First-principles data

We ran MACE-MPA-0+D3(BJ) (machine-learned potential) on LuHfTaO6 (P42nm) and found that its Voigt–Reuss–Hill shear modulus is 90.07 GPa, its polycrystalline Young's modulus (Hill) is 235.8 GPa, its c11 is 259.8 GPa, its c12 is 190.4 GPa, its c13 is 137.3 GPa and its c33 is 418.4 GPa.
When ZrSi2O6 (P-31m) is calculated with PET-OMAD-S (machine-learned potential), the Voigt–Reuss–Hill shear modulus is 138.7 GPa, the polycrystalline Young's modulus (Hill) is 350.6 GPa, the c11 is 471.8 GPa, the c12 is 162.4 GPa, the c13 is 150.3 GPa and the c33 is 375.0 GPa.
When BaSb₂O₆ (C2/m) is calculated with MACE-MPA-0+D3(BJ) (machine-learned potential), the Voigt–Reuss–Hill shear modulus is 40.82 GPa, the polycrystalline Young's modulus (Hill) is 104.1 GPa, the maximum zone-centre phonon frequency ω_max of the modelled cell is 772.0 1/cm, the ν_H is 0.275, the v_L (polycrystal) is 4.944 km/s and the shear sound speed (polycrystalline) is 2.756 km/s.
We ran BLYP+U on KHfF5 (Immm) and found that its Voigt–Reuss–Hill shear modulus is 12.07 GPa, its polycrystalline Young's modulus (Hill) is 31.30 GPa, its ν_H is 0.296, its v_L (polycrystal) is 3.474 km/s and its shear sound speed (polycrystalline) is 1.870 km/s.
When Ni₂TaAl₃ (Cmmm) is calculated with PET-OMat-S (machine-learned potential), the Voigt–Reuss–Hill shear modulus is 68.61 GPa, the polycrystalline Young's modulus (Hill) is 178.4 GPa, the ν_H is 0.300, the v_L (polycrystal) is 5.627 km/s, the shear sound speed (polycrystalline) is 3.009 km/s and the θ_D from elastic constants is 416.6 K.
When Hg₃ZnS₂Te₂ (Pmm2) is calculated with DFT (PBEsol), the Voigt–Reuss–Hill shear modulus is 16.02 GPa, the polycrystalline Young's modulus (Hill) is 43.61 GPa, the ν_H is 0.361, the v_L (polycrystal) is 3.175 km/s, the shear sound speed (polycrystalline) is 1.480 km/s and the θ_D from elastic constants is 163.4 K.
When Mg₆Zn₂N (Fm3̄m) is calculated with PET-OMat-S (machine-learned potential), the Voigt–Reuss–Hill shear modulus is 36.40 GPa, the polycrystalline Young's modulus (Hill) is 88.77 GPa, the c11 is 87.85 GPa, the c12 is 35.13 GPa, the c44 is 45.19 GPa and the ν_H is 0.219.
When BaSr₂Ca₃Mg₆ (C2/m) is calculated with SevenNet-0 (machine-learned potential), the Voigt–Reuss–Hill shear modulus is 8.85 GPa, the polycrystalline Young's modulus (Hill) is 23.19 GPa, the maximum zone-centre phonon frequency ω_max of the modelled cell is 155.2 1/cm, the BaCaMg₂–SrCaMg₂ mixing energy (P4/mmm endmembers as reference) is -0.178 meV/atom, the ν_H is 0.310 and the v_L (polycrystal) is 3.740 km/s.
We ran PET-OMat-S (machine-learned potential) on KCuS (P6̄m2) and found that its Voigt–Reuss–Hill shear modulus is 28.63 GPa, its polycrystalline Young's modulus (Hill) is 70.73 GPa, its c11 is 117.4 GPa, its c12 is 35.95 GPa, its c13 is 14.00 GPa and its c33 is 63.49 GPa.
We ran HSE12s on Co2RuSn (Fm-3m) (remark: doubtful: the cell is unstable against strain in DFT) and found that its Voigt–Reuss–Hill shear modulus is 60.99 GPa, its polycrystalline Young's modulus (Hill) is 158.5 GPa, its c11 is 170.9 GPa, its c12 is 111.8 GPa, its c44 is 98.66 GPa and its ν_H is 0.299.
We ran PET-MAD-S 1.6 (machine-learned potential) on ZrNbSi (Ima2) and found that its Voigt–Reuss–Hill shear modulus is 92.97 GPa, its polycrystalline Young's modulus (Hill) is 227.9 GPa, its ν_H is 0.226, its v_L (polycrystal) is 6.298 km/s, its shear sound speed (polycrystalline) is 3.748 km/s and its θ_D from elastic constants is 473.6 K.
When CaSnS₂ (P4/mmm) is calculated with PET-OMat-S (machine-learned potential), the Voigt–Reuss–Hill shear modulus is 30.53 GPa, the polycrystalline Young's modulus (Hill) is 77.20 GPa, the energy relative to the P21/m phase is -3.99 meV/atom, the ν_H is 0.264, the v_L (polycrystal) is 5.006 km/s and the shear sound speed (polycrystalline) is 2.833 km/s.
We ran SevenNet-0 (machine-learned potential) on Zr₃TiNb₂N₆ (C2/m) and found that its Voigt–Reuss–Hill shear modulus is 94.45 GPa, its polycrystalline Young's modulus (Hill) is 255.5 GPa, its maximum zone-centre phonon frequency ω_max of the modelled cell is 486.8 1/cm, its ZrNbN₂–ZrTiN₂ mixing energy (P4/mmm endmembers as reference) is -21.16 meV/atom, its ν_H is 0.353 and its v_L (polycrystal) is 7.647 km/s.
We ran SevenNet-l3i5 (machine-learned potential) on GaIn4N5 (I4/m) and found that its Voigt–Reuss–Hill shear modulus is 89.45 GPa, its polycrystalline Young's modulus (Hill) is 228.2 GPa, its c11 is 276.4 GPa, its c12 is 112.0 GPa, its c13 is 117.4 GPa and its c33 is 277.9 GPa.
We ran PET-MAD-S 1.6 (machine-learned potential) on Ga₃BN₂As₂ (Cm) and found that its Voigt–Reuss–Hill shear modulus is 66.84 GPa, its polycrystalline Young's modulus (Hill) is 168.1 GPa, its ν_H is 0.258, its v_L (polycrystal) is 6.017 km/s, its shear sound speed (polycrystalline) is 3.437 km/s and its θ_D from elastic constants is 465.3 K.
When BeZn₄S₃Se₂ (R3m) is calculated with MACE-MPA-0 (machine-learned potential), the Voigt–Reuss–Hill shear modulus is 29.84 GPa, the polycrystalline Young's modulus (Hill) is 77.73 GPa, the c11 is 104.7 GPa, the c12 is 50.53 GPa, the c13 is 36.38 GPa and the c33 is 135.5 GPa.
When CsLiSO₄ (F4̄3m) is calculated with DFT (PBEsol), the Voigt–Reuss–Hill shear modulus is 19.37 GPa, the polycrystalline Young's modulus (Hill) is 50.12 GPa, the c11 is 58.70 GPa, the c12 is 31.34 GPa and the c44 is 24.46 GPa.
When Sc₂SeTe (R3̄m) is calculated with PET-OMat-S (machine-learned potential), the Voigt–Reuss–Hill shear modulus is 33.05 GPa, the polycrystalline Young's modulus (Hill) is 85.66 GPa, the c11 is 107.4 GPa, the c12 is 45.93 GPa, the c13 is 52.78 GPa and the c33 is 112.5 GPa.
When CuCdGaTe3 (Cm) is calculated with MACE-MPA-0 (machine-learned potential), the Voigt–Reuss–Hill shear modulus is 17.26 GPa, the polycrystalline Young's modulus (Hill) is 45.53 GPa, the ν_H is 0.319, the v_L (polycrystal) is 3.401 km/s, the shear sound speed (polycrystalline) is 1.754 km/s and the θ_D from elastic constants is 186.2 K.
When TiNbWN₃ (Cm) is calculated with PET-OMAD-S (machine-learned potential), the Voigt–Reuss–Hill shear modulus is 210.4 GPa, the polycrystalline Young's modulus (Hill) is 514.5 GPa, the ν_H is 0.223, the v_L (polycrystal) is 7.632 km/s, the shear sound speed (polycrystalline) is 4.559 km/s and the θ_D from elastic constants is 696.8 K.
When Ra₄TeSeF₄ (Cmmm) is calculated with PET-MAD-S 1.6 (machine-learned potential), the Voigt–Reuss–Hill shear modulus is 6.49 GPa, the polycrystalline Young's modulus (Hill) is 18.15 GPa, the maximum zone-centre phonon frequency ω_max of the modelled cell is 232.1 1/cm, the Ra₂TeF₂–Ra₂SeF₂ mixing energy (I4/mmm endmembers as reference) is 8.800 meV/atom, the ν_H is 0.397 and the v_L (polycrystal) is 2.380 km/s.
When CaLa₂ZrO₆ (R3) is calculated with DFT (r2SCAN), the Voigt–Reuss–Hill shear modulus is 57.32 GPa, the polycrystalline Young's modulus (Hill) is 147.1 GPa, the c11 is 239.3 GPa, the c12 is 117.1 GPa and the c13 is 64.38 GPa.
We ran PET-MAD-S 1.6 (machine-learned potential) on Y₂Zr₄Pt₅Rh (I4/mmm) and found that its Voigt–Reuss–Hill shear modulus is 25.84 GPa, its polycrystalline Young's modulus (Hill) is 72.38 GPa, its maximum zone-centre phonon frequency ω_max of the modelled cell is 188.1 1/cm, its ν_H is 0.400, its v_L (polycrystal) is 3.683 km/s and its shear sound speed (polycrystalline) is 1.502 km/s.
We ran DFT (PBEsol) on CuAl5O8 (F-43m) and found that its Voigt–Reuss–Hill shear modulus is 83.82 GPa, its polycrystalline Young's modulus (Hill) is 221.3 GPa, its c11 is 305.1 GPa, its c12 is 154.7 GPa, its c44 is 90.12 GPa and its maximum zone-centre phonon frequency ω_max of the modelled cell is 793.7 1/cm.
When Pt₂AgB (P3̄m1) is calculated with SevenNet-0 (machine-learned potential), the Voigt–Reuss–Hill shear modulus is 14.79 GPa, the polycrystalline Young's modulus (Hill) is 42.28 GPa, the c11 is 120.6 GPa, the c12 is 110.1 GPa, the c13 is 81.12 GPa and the c33 is 119.3 GPa.
We ran PET-OMat-S (machine-learned potential) on NaLaAuP (F-43m) and found that its Voigt–Reuss–Hill shear modulus is 22.28 GPa, its polycrystalline Young's modulus (Hill) is 59.14 GPa, its c11 is 108.5 GPa, its c12 is 31.11 GPa, its c44 is 15.13 GPa and its ν_H is 0.327.
We ran PET-OMat-S (machine-learned potential) on BaAgGa₆ (P4/mmm) and found that its Voigt–Reuss–Hill shear modulus is 19.99 GPa, its polycrystalline Young's modulus (Hill) is 52.63 GPa, its c11 is 73.06 GPa, its c12 is 32.32 GPa, its c13 is 33.17 GPa and its c33 is 88.79 GPa.
We ran PET-OMat-S (machine-learned potential) on Na₂YLiI₅Br (P1) and found that its Voigt–Reuss–Hill shear modulus is 5.89 GPa, its polycrystalline Young's modulus (Hill) is 14.78 GPa, its ν_H is 0.256, its v_L (polycrystal) is 2.206 km/s, its shear sound speed (polycrystalline) is 1.263 km/s and its θ_D from elastic constants is 123.7 K.
When HgZn₄SeTe₄ (R3m) is calculated with PET-OMAD-S+D3(BJ) (machine-learned potential), the Voigt–Reuss–Hill shear modulus is 19.83 GPa, the polycrystalline Young's modulus (Hill) is 52.90 GPa, the c11 is 83.06 GPa, the c12 is 37.59 GPa, the c13 is 34.86 GPa and the c33 is 98.20 GPa.
When Al₂HF₅ (C2) is calculated with DFT (PBEsol), the Voigt–Reuss–Hill shear modulus is 55.79 GPa, the polycrystalline Young's modulus (Hill) is 109.7 GPa, the maximum zone-centre phonon frequency ω_max of the modelled cell is 1829 1/cm, the AlH₃–AlF₃ mixing energy (R3̄c endmembers as reference) is 20.38 meV/atom, the ν_H is -0.017 and the v_L (polycrystal) is 6.148 km/s.
When MgScZn₄ (Pmmm) is calculated with PET-OMat-S (machine-learned potential), the Voigt–Reuss–Hill shear modulus is 38.62 GPa, the polycrystalline Young's modulus (Hill) is 96.74 GPa, the ν_H is 0.253, the v_L (polycrystal) is 4.708 km/s, the shear sound speed (polycrystalline) is 2.709 km/s and the θ_D from elastic constants is 345.7 K.
When Hg₃Se₂Te (C222) is calculated with Stillinger-Weber (force field), the Voigt–Reuss–Hill shear modulus is 16.96 GPa, the polycrystalline Young's modulus (Hill) is 45.53 GPa, the ν_H is 0.342, the v_L (polycrystal) is 2.936 km/s, the shear sound speed (polycrystalline) is 1.437 km/s and the θ_D from elastic constants is 154.8 K.